formula; symmetry; case; theory; remark; magnetic moment per atom [Bohr magnetons per atom]
orthorhombic Mo2Co5Rh; Amm2; (010) biaxial strain, ε = +1%; HSE03; -; 0.83
ZrCo5NiGe6; Cmm2; +2% biaxial strain in the (010) plane, other dimensions held; r²SCAN; -; 0.46
monoclinic Fe3Co6Ni2Pd4; Cm; Cm ordering, 67% unlike pairs; GGA-PBEsol; -; 1.39
monoclinic Nb2CoAl4; Cm; antiferromagnetic order between adjacent (001) planes; HSEsol; -; 0.00
cubic LuMn6Se8; Fm-3m; +1% [111] uniaxial strain; HSE; not the ground state; 1.93
orthorhombic VMoCu14; Imm2; -; r²SCAN; -; 0.16
orthorhombic Li2ZnNiF7; Ima2; -; r²SCAN; -; 0.00
orthorhombic BaEr2CoO5; Immm; -; GGA-PBEsol; -; 0.90
trigonal La3TiAl2O9; P-3m1; (11-20) biaxial strain, ε = +3%; OFR2; -; 0.07
oxyvanite (V3O5); -; at 5 GPa; r²SCAN; -; 0.62
hexagonal CrRhAs; P-62m; uud state; SOGGA11; -; 0.39
orthorhombic CrFeIr2; Pmmm; (001) biaxial strain, ε = +3%; HISS; doubtful: the run may have ended in a false, metastable or unconverged electronic or spin state; 1.11
trigonal BaInVF6; P312; -; GGA-PBEsol; -; 0.22
tetragonal USb2; P4/nmm; +0.5% [100] uniaxial strain; WC; -; 0.00
monoclinic AgNiO2; C2/c; -; GGA-PBEsol; -; 0.20
hexagonal Ti2AgAl3; P63/mmc; -; SCAN; -; 0.31
infinite-layer LaNiO2; -; -; vdW-DF-cx; -; 0.00
Mn2AlB2 MAB phase; -; +2% [001] uniaxial strain; HSE; -; 0.20
tetragonal Fe4CoPd2Ni; I4/mmm; (001) biaxial strain, ε = +1.2%; HSE; -; 1.99
tetragonal MnNi6Sn; P4/mmm; -; r²SCAN; -; 0.79
monoclinic VSnS2Se2; Pm; (100) biaxial strain, ε∥ = +4.5%, ε⊥ = 0; LDA; -; 0.07
1T-VSe2; -; at 1.5 GPa; AM05+SOC; -; 0.20
WRhNi2; P4/mmm; on the lattice of TaRhNi2; HSE; -; 0.26
tetragonal Nb5CoZn4; P4/mmm; -; LDA; doubtful; 0.00